Computed values

We ran r2SCAN on Nb4RhTa3 (P4/mmm, No. 123) and found that its DOS at the Fermi level is 0.97 per eV per atom.